Relaxed structures from a DFT study of the reaction AlMe2(OiPr) → AlMe(OiPr)* + Me* (dissociative adsorption) on bare wurtzite ZnO(10-10)

They can include metastable forms and reference structures, such as a clean host or a free molecule. Learned potentials proposed many of the starting structures, and made any amorphous part.

A slab (AlC5H13O65Zn64), relaxed in r2SCAN+rVV10 with the first 64 atoms held:
148
Lattice="12.9027 0 0 0 10.3924 0 0 0 27.5" pbc="T T F"
O 1.611 1.972 6
O 4.837 1.972 6
O 8.062 1.972 6
O 11.288 1.972 6
O 1.611 7.168 6
O 4.837 7.168 6
O 8.062 7.168 6
O 11.288 7.168 6
Zn 1.607 0.163 6.344
Zn 4.833 0.163 6.344
Zn 8.059 0.163 6.344
Zn 11.284 0.163 6.344
Zn 1.607 5.359 6.344
Zn 4.833 5.359 6.344
Zn 8.059 5.359 6.344
Zn 11.284 5.359 6.344
Zn 3.224 2.578 6.815
Zn 6.45 2.578 6.815
Zn 9.675 2.578 6.815
Zn 12.901 2.578 6.815
Zn 3.224 7.774 6.815
Zn 6.45 7.774 6.815
Zn 9.675 7.774 6.815
Zn 12.901 7.774 6.815
O 3.22 4.541 6.964
O 6.446 4.541 6.964
O 9.671 4.541 6.964
O 12.897 4.541 6.964
O 3.22 9.737 6.964
O 6.446 9.737 6.964
O 9.671 9.737 6.964
O 12.897 9.737 6.964
O 0.003 1.941 8.765
O 3.228 1.941 8.765
O 6.454 1.941 8.765
O 9.68 1.941 8.765
O 0.003 7.137 8.765
O 3.228 7.137 8.765
O 6.454 7.137 8.765
O 9.68 7.137 8.765
Zn -0.001 5.179 8.878
Zn 3.225 5.179 8.878
Zn 6.45 5.179 8.878
Zn 9.676 5.179 8.878
Zn -0.001 10.376 8.878
Zn 3.225 10.376 8.878
Zn 6.45 10.376 8.878
Zn 9.676 10.376 8.878
Zn 1.616 2.556 9.675
Zn 4.841 2.556 9.675
Zn 8.067 2.556 9.675
Zn 11.293 2.556 9.675
Zn 1.616 7.752 9.675
Zn 4.841 7.752 9.675
Zn 8.067 7.752 9.675
Zn 11.293 7.752 9.675
O 1.612 4.53 9.758
O 4.838 4.53 9.758
O 8.064 4.53 9.758
O 11.289 4.53 9.758
O 1.612 9.726 9.758
O 4.838 9.726 9.758
O 8.064 9.726 9.758
O 11.289 9.726 9.758
O 1.613 1.937 11.552
O 4.82 1.938 11.566
O 8.067 1.939 11.564
O 11.316 1.939 11.569
Zn 1.612 5.154 11.636
Zn 4.848 5.153 11.638
Zn 8.065 5.153 11.643
Zn 11.284 5.152 11.639
O 1.614 7.133 11.561
O 4.846 7.131 11.559
O 8.064 7.129 11.561
O 11.286 7.131 11.56
Zn 1.613 10.367 11.621
Zn 4.83 10.359 11.638
Zn 8.063 10.357 11.635
Zn 11.298 10.361 11.637
Zn 6.441 2.579 12.441
Zn 9.691 2.578 12.441
Zn 3.234 7.756 12.44
Zn 6.455 7.78 12.448
Zn 9.675 7.781 12.444
Zn 12.898 7.758 12.441
Zn 0.033 2.597 12.487
Zn 3.199 2.6 12.475
O 3.23 4.559 12.539
O 12.9 4.556 12.542
O 6.447 9.739 12.539
O 9.68 9.739 12.537
O 6.454 4.538 12.553
O 9.677 4.537 12.552
O 0.019 9.721 12.551
O 3.206 9.719 12.552
O 3.2 1.955 14.347
Zn 3.259 0.021 14.426
Zn 12.862 0.022 14.425
O 0.038 1.958 14.368
O 6.448 1.951 14.359
O 9.687 1.952 14.36
O 0.001 7.129 14.365
O 3.232 7.129 14.363
O 6.45 7.136 14.361
O 9.676 7.134 14.356
Zn 0.023 5.128 14.495
Zn 3.209 5.129 14.491
Zn 6.447 5.167 14.503
Zn 9.683 5.166 14.502
Zn 6.46 10.38 14.481
Zn 9.664 10.38 14.48
Zn 4.814 2.747 14.982
Zn 8.067 2.766 14.969
Zn 11.319 2.752 14.984
Zn 1.618 7.884 14.97
Zn 4.843 7.943 15.001
Zn 11.285 7.938 14.988
Zn 8.064 7.951 14.978
O 1.616 4.527 15.311
O 4.835 4.564 15.317
O 8.065 4.574 15.319
O 11.296 4.569 15.319
O 4.832 9.767 15.262
O 8.062 9.764 15.309
O 11.291 9.76 15.255
Zn 1.627 2.639 15.384
O 1.605 9.748 15.371
O 1.723 1.553 17.022
Al 1.617 10.134 17.168
H 2.919 3.92 17.48
H 0.351 3.82 17.55
H 4.161 9.748 17.65
H 11.94 10.068 17.627
H 3.274 8.232 17.704
H 12.667 8.499 17.92
C 3.215 9.301 17.965
C 12.835 9.581 18.02
H 3.853 2.594 18.214
C 1.717 2.309 18.257
H 12.468 2.405 18.3
C 2.946 3.195 18.3
C 0.419 3.085 18.36
H 1.769 1.582 19.08
H 3.173 9.321 19.059
H 12.875 9.766 19.101
H 2.993 3.751 19.239
H 0.361 3.624 19.308

A slab (AlC5H13O65Zn64), relaxed in r2SCAN+rVV10 with the first 64 atoms held:
148
Lattice="12.9027 0 0 0 10.3924 0 0 0 27.5" pbc="T T F"
O 1.611 1.972 6
O 4.837 1.972 6
O 8.062 1.972 6
O 11.288 1.972 6
O 1.611 7.168 6
O 4.837 7.168 6
O 8.062 7.168 6
O 11.288 7.168 6
Zn 1.607 0.163 6.344
Zn 4.833 0.163 6.344
Zn 8.059 0.163 6.344
Zn 11.284 0.163 6.344
Zn 1.607 5.359 6.344
Zn 4.833 5.359 6.344
Zn 8.059 5.359 6.344
Zn 11.284 5.359 6.344
Zn 3.224 2.578 6.815
Zn 6.45 2.578 6.815
Zn 9.675 2.578 6.815
Zn 12.901 2.578 6.815
Zn 3.224 7.774 6.815
Zn 6.45 7.774 6.815
Zn 9.675 7.774 6.815
Zn 12.901 7.774 6.815
O 3.22 4.541 6.964
O 6.446 4.541 6.964
O 9.671 4.541 6.964
O 12.897 4.541 6.964
O 3.22 9.737 6.964
O 6.446 9.737 6.964
O 9.671 9.737 6.964
O 12.897 9.737 6.964
O 0.003 1.941 8.765
O 3.228 1.941 8.765
O 6.454 1.941 8.765
O 9.68 1.941 8.765
O 0.003 7.137 8.765
O 3.228 7.137 8.765
O 6.454 7.137 8.765
O 9.68 7.137 8.765
Zn -0.001 5.179 8.878
Zn 3.225 5.179 8.878
Zn 6.45 5.179 8.878
Zn 9.676 5.179 8.878
Zn -0.001 10.376 8.878
Zn 3.225 10.376 8.878
Zn 6.45 10.376 8.878
Zn 9.676 10.376 8.878
Zn 1.616 2.556 9.675
Zn 4.841 2.556 9.675
Zn 8.067 2.556 9.675
Zn 11.293 2.556 9.675
Zn 1.616 7.752 9.675
Zn 4.841 7.752 9.675
Zn 8.067 7.752 9.675
Zn 11.293 7.752 9.675
O 1.612 4.53 9.758
O 4.838 4.53 9.758
O 8.064 4.53 9.758
O 11.289 4.53 9.758
O 1.612 9.726 9.758
O 4.838 9.726 9.758
O 8.064 9.726 9.758
O 11.289 9.726 9.758
O 1.618 1.934 11.552
O 4.816 1.949 11.578
O 8.066 1.933 11.564
O 11.295 1.94 11.562
Zn 1.625 5.171 11.619
Zn 4.845 5.153 11.635
Zn 8.067 5.158 11.637
Zn 11.283 5.15 11.632
O 1.623 7.141 11.56
O 4.836 7.131 11.564
O 8.071 7.134 11.567
O 11.289 7.124 11.556
Zn 8.067 10.35 11.643
Zn 1.616 10.358 11.635
Zn 4.839 10.365 11.64
Zn 11.284 10.361 11.637
Zn 6.447 2.582 12.439
Zn 3.23 7.799 12.448
Zn 6.452 7.777 12.444
Zn 12.9 7.787 12.428
Zn 0.016 2.569 12.461
Zn 3.192 2.573 12.497
Zn 9.684 2.573 12.458
O 0.015 4.535 12.511
O 3.222 4.54 12.54
O 6.455 4.541 12.547
O 9.675 4.534 12.544
Zn 9.688 7.774 12.459
O -0.001 9.74 12.536
O 6.449 9.736 12.549
O 9.679 9.732 12.556
O 3.226 9.755 12.562
O 0.022 1.947 14.34
O 0.005 7.132 14.32
O 6.449 1.938 14.355
O 9.676 1.926 14.369
O 3.154 1.98 14.419
Zn 3.286 5.188 14.428
Zn 12.871 5.168 14.39
O 6.447 7.141 14.361
O 9.701 7.133 14.374
O 3.229 7.152 14.361
Zn 3.21 -0.001 14.506
Zn 6.466 5.172 14.495
Zn 9.685 5.161 14.487
Zn -0.001 10.373 14.465
Zn 6.46 10.365 14.497
Zn 9.684 10.351 14.507
Zn 4.822 2.722 14.977
Zn 11.304 2.689 15.04
Zn 8.064 2.755 14.972
Zn 1.601 7.94 14.998
Zn 8.075 7.936 14.977
Zn 11.319 7.93 15.041
Zn 4.84 7.975 14.987
Zn 1.561 2.618 15.323
O 4.851 4.542 15.28
O 11.306 4.528 15.253
O 8.075 4.566 15.319
O 1.632 4.661 15.298
O 8.066 9.748 15.319
O 1.6 9.758 15.32
O 4.832 9.789 15.314
O 11.306 9.757 15.325
H 11.878 1.279 16.915
H 11.983 5.929 17.014
Al 1.467 4.853 17.104
O 1.071 3.067 17.184
H 0.332 7.174 17.281
H 1.287 0.414 17.459
H 11.381 2.911 17.541
C 0.021 6.146 17.531
H 3.998 4.637 17.728
C 11.899 1.973 17.77
H 3.476 6.311 17.771
C 3.16 5.284 17.999
C 0.436 2.259 18.18
C 1.24 0.993 18.388
H 11.348 1.473 18.57
H 12.708 6.181 18.606
H 2.258 1.236 18.699
H 0.423 2.846 19.108
H 3.045 5.246 19.088
H 0.784 0.365 19.156

A slab (AlC5H13O65Zn64), relaxed in r2SCAN+rVV10 with the first 64 atoms held:
148
Lattice="12.9027 0 0 0 10.3924 0 0 0 27.5" pbc="T T F"
O 1.611 1.972 6
O 4.837 1.972 6
O 8.062 1.972 6
O 11.288 1.972 6
O 1.611 7.168 6
O 4.837 7.168 6
O 8.062 7.168 6
O 11.288 7.168 6
Zn 1.607 0.163 6.344
Zn 4.833 0.163 6.344
Zn 8.059 0.163 6.344
Zn 11.284 0.163 6.344
Zn 1.607 5.359 6.344
Zn 4.833 5.359 6.344
Zn 8.059 5.359 6.344
Zn 11.284 5.359 6.344
Zn 3.224 2.578 6.815
Zn 6.45 2.578 6.815
Zn 9.675 2.578 6.815
Zn 12.901 2.578 6.815
Zn 3.224 7.774 6.815
Zn 6.45 7.774 6.815
Zn 9.675 7.774 6.815
Zn 12.901 7.774 6.815
O 3.22 4.541 6.964
O 6.446 4.541 6.964
O 9.671 4.541 6.964
O 12.897 4.541 6.964
O 3.22 9.737 6.964
O 6.446 9.737 6.964
O 9.671 9.737 6.964
O 12.897 9.737 6.964
O 0.003 1.941 8.765
O 3.228 1.941 8.765
O 6.454 1.941 8.765
O 9.68 1.941 8.765
O 0.003 7.137 8.765
O 3.228 7.137 8.765
O 6.454 7.137 8.765
O 9.68 7.137 8.765
Zn -0.001 5.179 8.878
Zn 3.225 5.179 8.878
Zn 6.45 5.179 8.878
Zn 9.676 5.179 8.878
Zn -0.001 10.376 8.878
Zn 3.225 10.376 8.878
Zn 6.45 10.376 8.878
Zn 9.676 10.376 8.878
Zn 1.616 2.556 9.675
Zn 4.841 2.556 9.675
Zn 8.067 2.556 9.675
Zn 11.293 2.556 9.675
Zn 1.616 7.752 9.675
Zn 4.841 7.752 9.675
Zn 8.067 7.752 9.675
Zn 11.293 7.752 9.675
O 1.612 4.53 9.758
O 4.838 4.53 9.758
O 8.064 4.53 9.758
O 11.289 4.53 9.758
O 1.612 9.726 9.758
O 4.838 9.726 9.758
O 8.064 9.726 9.758
O 11.289 9.726 9.758
O 1.615 1.937 11.552
O 4.817 1.938 11.567
O 8.065 1.938 11.563
O 11.312 1.938 11.566
Zn 1.613 5.155 11.636
Zn 4.844 5.153 11.64
Zn 8.065 5.154 11.642
Zn 11.285 5.153 11.64
O 1.614 7.132 11.561
O 4.843 7.131 11.562
O 8.067 7.13 11.562
O 11.288 7.131 11.561
Zn 1.614 10.367 11.621
Zn 4.83 10.359 11.637
Zn 8.066 10.357 11.634
Zn 11.3 10.359 11.637
Zn 6.44 2.579 12.438
Zn 9.689 2.579 12.437
Zn 3.23 7.753 12.447
Zn 6.455 7.781 12.444
Zn 9.677 7.78 12.447
Zn 12.9 7.752 12.447
Zn 0.029 2.604 12.473
Zn 3.198 2.603 12.478
O 6.454 4.538 12.55
O -0.001 4.562 12.548
O 3.228 4.561 12.547
O 0.021 9.716 12.55
O 6.449 9.74 12.536
O 9.682 9.739 12.537
O 9.676 4.538 12.552
O 3.206 9.718 12.551
O 0.022 1.952 14.345
Zn 3.27 0.022 14.423
Zn 12.861 0.018 14.42
O 3.202 1.956 14.353
O 6.447 1.951 14.356
O 9.681 1.951 14.354
O 0.008 7.133 14.375
O 3.217 7.133 14.375
O 6.453 7.136 14.356
O 9.68 7.137 14.36
Zn 0.032 5.131 14.509
Zn 3.196 5.129 14.506
Zn 6.449 5.168 14.497
Zn 9.683 5.168 14.501
Zn 6.466 10.38 14.477
Zn 9.667 10.38 14.479
Zn 4.817 2.752 14.978
Zn 8.065 2.768 14.967
Zn 11.312 2.755 14.969
Zn 1.612 7.913 14.988
Zn 4.842 7.936 14.993
Zn 11.289 7.938 15.003
Zn 8.066 7.952 14.977
O 1.615 4.505 15.329
O 4.835 4.57 15.313
O 8.065 4.576 15.318
O 11.296 4.568 15.316
O 4.84 9.76 15.253
O 8.066 9.764 15.31
O 11.292 9.762 15.257
Zn 1.606 2.617 15.358
O 1.616 9.781 15.377
O 1.559 1.588 17.049
Al 1.608 10.157 17.182
H 3.567 3.377 17.334
H 12.799 8.275 17.606
H 4.192 9.89 17.613
H 3.347 8.358 17.735
H 11.955 9.812 17.677
H 1.198 3.398 17.942
C 12.894 9.321 17.941
C 3.266 9.432 17.967
C 1.775 2.492 18.164
C 3.247 2.855 18.242
H 3.851 1.955 18.38
H 0.055 9.266 19.034
H 3.435 3.531 19.078
H 3.255 9.484 19.062
H 0.204 1.598 19.348
C 1.253 1.88 19.449
H 1.83 0.993 19.725
H 1.34 2.599 20.265

A slab (AlC5H13O65Zn64), relaxed in r2SCAN+rVV10 with the first 64 atoms held:
148
Lattice="12.9027 0 0 0 10.3924 0 0 0 27.5" pbc="T T F"
O 1.611 1.972 6
O 4.837 1.972 6
O 8.062 1.972 6
O 11.288 1.972 6
O 1.611 7.168 6
O 4.837 7.168 6
O 8.062 7.168 6
O 11.288 7.168 6
Zn 1.607 0.163 6.344
Zn 4.833 0.163 6.344
Zn 8.059 0.163 6.344
Zn 11.284 0.163 6.344
Zn 1.607 5.359 6.344
Zn 4.833 5.359 6.344
Zn 8.059 5.359 6.344
Zn 11.284 5.359 6.344
Zn 3.224 2.578 6.815
Zn 6.45 2.578 6.815
Zn 9.676 2.578 6.815
Zn 12.901 2.578 6.815
Zn 3.224 7.774 6.815
Zn 6.45 7.774 6.815
Zn 9.676 7.774 6.815
Zn 12.901 7.774 6.815
O 3.22 4.541 6.964
O 6.446 4.541 6.964
O 9.672 4.541 6.964
O 12.897 4.541 6.964
O 3.22 9.737 6.964
O 6.446 9.737 6.964
O 9.672 9.737 6.964
O 12.897 9.737 6.964
O 0.003 1.941 8.765
O 3.228 1.941 8.765
O 6.454 1.941 8.765
O 9.68 1.941 8.765
O 0.003 7.137 8.765
O 3.228 7.137 8.765
O 6.454 7.137 8.765
O 9.68 7.137 8.765
Zn -0.001 5.179 8.878
Zn 3.225 5.179 8.878
Zn 6.45 5.179 8.878
Zn 9.676 5.179 8.878
Zn -0.001 10.376 8.878
Zn 3.225 10.376 8.878
Zn 6.45 10.376 8.878
Zn 9.676 10.376 8.878
Zn 1.616 2.556 9.675
Zn 4.841 2.556 9.675
Zn 8.067 2.556 9.675
Zn 11.293 2.556 9.675
Zn 1.616 7.752 9.675
Zn 4.841 7.752 9.675
Zn 8.067 7.752 9.675
Zn 11.293 7.752 9.675
O 1.612 4.53 9.758
O 4.838 4.53 9.758
O 8.064 4.53 9.758
O 11.289 4.53 9.758
O 1.612 9.726 9.758
O 4.838 9.726 9.758
O 8.064 9.726 9.758
O 11.289 9.726 9.758
O 1.59 1.939 11.569
O 4.84 1.939 11.564
O 8.087 1.938 11.566
O 11.292 1.936 11.552
Zn 1.619 5.151 11.64
Zn 4.838 5.153 11.643
Zn 8.056 5.153 11.638
Zn 11.291 5.154 11.636
O 1.62 7.13 11.56
O 4.841 7.129 11.561
O 8.06 7.131 11.56
O 11.291 7.132 11.562
Zn 1.605 10.36 11.638
Zn 4.841 10.358 11.635
Zn 8.075 10.36 11.639
Zn 11.29 10.367 11.621
Zn 3.215 2.578 12.44
Zn 6.465 2.579 12.441
Zn 0.008 7.756 12.441
Zn 3.23 7.78 12.445
Zn 6.45 7.781 12.446
Zn 9.672 7.757 12.441
Zn 9.707 2.599 12.479
Zn 12.872 2.596 12.485
O 0.003 4.555 12.542
O 9.674 4.558 12.538
O 3.224 9.739 12.536
O 6.457 9.74 12.538
O 3.227 4.537 12.552
O 6.449 4.538 12.552
O 9.698 9.72 12.554
O 12.884 9.72 12.551
Zn 0.04 0.019 14.425
Zn 9.647 0.023 14.429
O 3.221 1.951 14.357
O 6.458 1.953 14.359
O 9.708 1.957 14.352
O 12.869 1.955 14.365
O 0.004 7.127 14.364
O 3.229 7.134 14.356
O 6.454 7.137 14.358
O 9.674 7.13 14.364
Zn 9.695 5.129 14.489
Zn 12.881 5.126 14.497
Zn 3.221 5.166 14.502
Zn 6.455 5.168 14.5
Zn 3.241 10.38 14.479
Zn 6.444 10.382 14.48
Zn 1.588 2.749 14.978
Zn 8.092 2.748 14.984
Zn 4.84 2.767 14.969
Zn 1.62 7.94 14.99
Zn 8.061 7.946 14.997
Zn 11.29 7.881 14.969
Zn 4.84 7.952 14.977
O 11.286 4.527 15.31
O 1.608 4.564 15.318
O 4.839 4.576 15.319
O 8.067 4.567 15.314
O 1.614 9.761 15.254
O 4.842 9.765 15.308
O 8.072 9.769 15.261
Zn 11.287 2.639 15.387
O 11.298 9.745 15.373
O 11.224 1.552 17.025
Al 11.291 10.131 17.172
H 9.679 3.743 17.386
H 12.227 3.98 17.615
H 8.733 9.798 17.633
H 0.963 9.985 17.636
H 9.603 8.28 17.78
H 0.191 8.427 17.88
H 8.893 2.278 18.037
C 9.67 9.36 17.984
C 0.054 9.51 18.013
C 11.036 2.302 18.249
C 9.694 3.006 18.196
C 12.2 3.254 18.435
H 0.24 2.704 18.454
H 11.028 1.575 19.074
H 9.491 3.536 19.129
H 9.697 9.44 19.077
H 0.015 9.663 19.098
H 12.105 3.805 19.372

A slab (AlC5H13O65Zn64), relaxed in r2SCAN+rVV10 with the first 64 atoms held:
148
Lattice="12.9027 0 0 0 10.3924 0 0 0 27.5" pbc="T T F"
O 1.611 1.972 6
O 4.837 1.972 6
O 8.062 1.972 6
O 11.288 1.972 6
O 1.611 7.168 6
O 4.837 7.168 6
O 8.062 7.168 6
O 11.288 7.168 6
Zn 1.607 0.163 6.344
Zn 4.833 0.163 6.344
Zn 8.059 0.163 6.344
Zn 11.284 0.163 6.344
Zn 1.607 5.359 6.344
Zn 4.833 5.359 6.344
Zn 8.059 5.359 6.344
Zn 11.284 5.359 6.344
Zn 3.224 2.578 6.815
Zn 6.45 2.578 6.815
Zn 9.675 2.578 6.815
Zn 12.901 2.578 6.815
Zn 3.224 7.774 6.815
Zn 6.45 7.774 6.815
Zn 9.675 7.774 6.815
Zn 12.901 7.774 6.815
O 3.22 4.541 6.964
O 6.446 4.541 6.964
O 9.671 4.541 6.964
O 12.897 4.541 6.964
O 3.22 9.737 6.964
O 6.446 9.737 6.964
O 9.671 9.737 6.964
O 12.897 9.737 6.964
O 0.003 1.941 8.765
O 3.228 1.941 8.765
O 6.454 1.941 8.765
O 9.68 1.941 8.765
O 0.003 7.137 8.765
O 3.228 7.137 8.765
O 6.454 7.137 8.765
O 9.68 7.137 8.765
Zn -0.001 5.179 8.878
Zn 3.225 5.179 8.878
Zn 6.45 5.179 8.878
Zn 9.676 5.179 8.878
Zn -0.001 10.376 8.878
Zn 3.225 10.376 8.878
Zn 6.45 10.376 8.878
Zn 9.676 10.376 8.878
Zn 1.616 2.556 9.675
Zn 4.841 2.556 9.675
Zn 8.067 2.556 9.675
Zn 11.293 2.556 9.675
Zn 1.616 7.752 9.675
Zn 4.841 7.752 9.675
Zn 8.067 7.752 9.675
Zn 11.293 7.752 9.675
O 1.612 4.53 9.758
O 4.838 4.53 9.758
O 8.064 4.53 9.758
O 11.289 4.53 9.758
O 1.612 9.726 9.758
O 4.838 9.726 9.758
O 8.064 9.726 9.758
O 11.289 9.726 9.758
O 11.276 1.939 11.548
O 1.622 1.952 11.55
O 1.652 7.114 11.528
O 4.839 1.918 11.571
O 8.096 1.935 11.587
Zn 1.665 5.15 11.635
Zn 4.832 5.164 11.649
Zn 8.061 5.151 11.646
Zn 11.266 5.172 11.63
O 4.819 7.146 11.569
O 8.061 7.138 11.575
O 11.289 7.145 11.572
Zn 1.666 10.385 11.583
Zn 11.238 10.371 11.595
Zn 4.811 10.333 11.676
Zn 8.059 10.352 11.661
O 0 9.639 12.327
Zn 12.888 2.693 12.354
Zn 3.229 2.557 12.486
Zn 6.459 2.569 12.452
Zn 9.711 2.585 12.524
O 6.449 4.533 12.55
O 0.007 4.629 12.521
Zn 0.058 7.667 12.462
Zn 3.196 7.793 12.496
Zn 6.433 7.771 12.458
Zn 9.677 7.774 12.453
O 3.242 4.515 12.574
O 9.674 4.547 12.558
O 6.444 9.735 12.579
O 9.694 9.742 12.611
O 3.176 9.767 12.643
Zn 0.093 0.02 14.019
O 0.022 1.934 14.15
O 3.192 1.879 14.403
O 6.459 1.935 14.381
O 9.766 1.957 14.441
O 6.436 7.144 14.382
O 0.101 7.205 14.394
O 3.155 7.196 14.353
O 9.708 7.152 14.392
Zn 9.697 0.014 14.53
Zn 9.726 5.133 14.516
Zn 0.014 5.206 14.49
Zn 3.205 5.233 14.519
Zn 6.451 5.162 14.503
Zn 6.411 10.356 14.543
Zn 3.085 10.309 14.632
Zn 11.346 7.91 14.932
Zn 1.56 2.731 14.969
Zn 4.808 2.744 14.961
Zn 8.099 2.743 14.976
Zn 4.785 7.921 15
Zn 8.058 7.944 14.971
Zn 11.447 2.631 15.287
O 1.609 4.537 15.294
O 11.336 4.517 15.292
O 4.825 4.558 15.291
O 8.079 4.565 15.299
O 4.769 9.748 15.338
O 8.086 9.763 15.319
O 11.468 9.791 15.305
O 1.285 9.903 15.511
Zn 1.62 7.689 15.625
Al 12.724 10.22 16.571
O 12.377 1.594 16.798
H 3.079 6.541 17.358
C 2.178 7.158 17.428
H 12.677 4.173 17.474
H 10.334 3.196 17.564
H 1.414 6.551 17.919
H 12.437 8.133 18.043
H 10.098 1.52 18.132
C 12.158 2.181 18.109
H 1.144 3.237 18.092
H 2.392 8.025 18.055
C 0.081 3.445 18.23
C 12.486 9.212 18.22
C 10.672 2.437 18.282
H 11.547 9.502 18.702
H 12.488 1.448 18.853
H 0.384 9.356 18.949
H 12.85 3.893 19.217
H 10.456 2.819 19.281

A slab (AlC5H13O65Zn64), relaxed in r2SCAN+rVV10 with the first 64 atoms held:
148
Lattice="12.9027 0 0 0 10.3924 0 0 0 27.5" pbc="T T F"
O 1.611 1.972 6
O 4.837 1.972 6
O 8.062 1.972 6
O 11.288 1.972 6
O 1.611 7.168 6
O 4.837 7.168 6
O 8.062 7.168 6
O 11.288 7.168 6
Zn 1.607 0.163 6.344
Zn 4.833 0.163 6.344
Zn 8.059 0.163 6.344
Zn 11.284 0.163 6.344
Zn 1.607 5.359 6.344
Zn 4.833 5.359 6.344
Zn 8.059 5.359 6.344
Zn 11.284 5.359 6.344
Zn 3.224 2.578 6.815
Zn 6.45 2.578 6.815
Zn 9.675 2.578 6.815
Zn 12.901 2.578 6.815
Zn 3.224 7.774 6.815
Zn 6.45 7.774 6.815
Zn 9.675 7.774 6.815
Zn 12.901 7.774 6.815
O 3.22 4.541 6.964
O 6.446 4.541 6.964
O 9.671 4.541 6.964
O 12.897 4.541 6.964
O 3.22 9.737 6.964
O 6.446 9.737 6.964
O 9.671 9.737 6.964
O 12.897 9.737 6.964
O 0.003 1.941 8.765
O 3.228 1.941 8.765
O 6.454 1.941 8.765
O 9.68 1.941 8.765
O 0.003 7.137 8.765
O 3.228 7.137 8.765
O 6.454 7.137 8.765
O 9.68 7.137 8.765
Zn -0.001 5.179 8.878
Zn 3.225 5.179 8.878
Zn 6.45 5.179 8.878
Zn 9.676 5.179 8.878
Zn -0.001 10.376 8.878
Zn 3.225 10.376 8.878
Zn 6.45 10.376 8.878
Zn 9.676 10.376 8.878
Zn 1.616 2.556 9.675
Zn 4.841 2.556 9.675
Zn 8.067 2.556 9.675
Zn 11.293 2.556 9.675
Zn 1.616 7.752 9.675
Zn 4.841 7.752 9.675
Zn 8.067 7.752 9.675
Zn 11.293 7.752 9.675
O 1.612 4.53 9.758
O 4.838 4.53 9.758
O 8.064 4.53 9.758
O 11.289 4.53 9.758
O 1.612 9.726 9.758
O 4.838 9.726 9.758
O 8.064 9.726 9.758
O 11.289 9.726 9.758
O 11.276 1.938 11.548
O 1.652 7.114 11.528
O 4.84 1.917 11.57
O 8.099 1.936 11.588
O 1.619 1.953 11.552
Zn 8.062 5.15 11.646
Zn 1.665 5.15 11.635
Zn 4.833 5.164 11.648
Zn 11.266 5.173 11.629
O 4.82 7.146 11.569
O 8.061 7.137 11.574
O 11.291 7.146 11.573
Zn 1.665 10.385 11.584
Zn 11.238 10.37 11.595
Zn 4.81 10.332 11.677
Zn 8.059 10.353 11.661
O 0.001 9.643 12.331
Zn 6.46 2.568 12.45
Zn 12.885 2.69 12.362
Zn 9.676 7.774 12.45
Zn 3.23 2.556 12.482
Zn 9.714 2.583 12.529
O 6.45 4.532 12.547
O 0.007 4.628 12.517
Zn 0.06 7.671 12.463
Zn 3.197 7.793 12.496
Zn 6.433 7.772 12.457
O 3.243 4.514 12.571
O 9.676 4.545 12.558
O 6.444 9.735 12.579
O 9.692 9.742 12.61
O 3.175 9.768 12.644
Zn 0.093 0.027 14.024
O 0.018 1.941 14.164
O 3.196 1.875 14.399
O 6.46 1.934 14.379
O 9.768 1.958 14.448
O 6.435 7.144 14.38
O 9.706 7.147 14.387
O 0.104 7.204 14.393
O 3.158 7.2 14.353
Zn 9.695 0.014 14.53
Zn 9.729 5.128 14.515
Zn 0.011 5.205 14.482
Zn 3.21 5.238 14.513
Zn 6.451 5.163 14.499
Zn 6.411 10.355 14.543
Zn 3.081 10.304 14.634
Zn 11.344 7.903 14.923
Zn 1.57 2.736 14.955
Zn 4.809 2.744 14.958
Zn 8.098 2.744 14.973
Zn 4.787 7.924 15.002
Zn 8.058 7.941 14.969
Zn 11.443 2.626 15.319
O 1.611 4.543 15.28
O 11.339 4.513 15.291
O 4.825 4.557 15.289
O 8.079 4.566 15.295
O 4.767 9.751 15.342
O 8.085 9.76 15.316
O 11.465 9.784 15.293
O 1.28 9.897 15.515
Zn 1.62 7.684 15.628
Al 12.709 10.196 16.571
O 12.323 1.555 16.82
H 3.063 6.498 17.35
C 2.196 7.161 17.427
H 0.573 3.905 17.463
H 10.92 3.712 17.632
H 1.573 2.559 18.037
H 1.417 6.609 17.955
H 2.47 8.031 18.026
H 12.398 8.091 18.014
C 12.352 2.182 18.131
C 0.644 3.11 18.209
C 12.474 9.165 18.205
H 10.199 2.206 18.265
C 11.038 2.9 18.358
H 11.547 9.471 18.701
H 12.459 1.38 18.87
H 0.383 9.279 18.928
H 0.712 3.571 19.197
H 11.007 3.339 19.357
